[Cu(C2H6O2)(H2O)5]²⁺(aq), octahedral, doublet, ligand bound by 1 alcohol OH, protonated at alcohol O and coordinated alcohol O; ligand, in any protonation state: ethylene glycol by ωB97M-V/SMD//B3LYP-D4 with no outer waters → Wiberg bond order from Cu to the ligand's alcohol OH 0.07, minimum Cu–water Wiberg bond order 0.07, maximum Cu–OH₂ Wiberg bond index 0.19